Task: estimate the the Bethe-Salpeter equation (on r²SCAN's bands, from HSE06's gap) result for Rb3TaSe4 (#62) (gap: HSE06).
Answer: photon energy of the first bright exciton (counted from HSE06's gap) 2.33 eV

Q: What does the Bethe-Salpeter equation (on r²SCAN's bands, from HSE06's gap) give for AlSeCl (#62) (gap: HSE06)?
A: The photon energy of the first bright exciton (counted from HSE06's gap) is 4.47 eV.

Task: estimate the the Bethe-Salpeter equation (on r²SCAN's bands, from HSE06's gap) result for lithium carbide (Li2C2) (#71) (gap: HSE06).
Answer: photon energy of the first bright exciton (counted from HSE06's gap) 4.06 eV

Q: What does the Bethe-Salpeter equation (on r²SCAN's bands, from HSE06's gap) give for Ba2MgMoN4 (#152) (gap: HSE06)?
A: The photon energy of the first bright exciton (counted from HSE06's gap) is 2.88 eV.